[r²SCAN+D4] In6Se5S [Cm]: computed E_g = 0.79 eV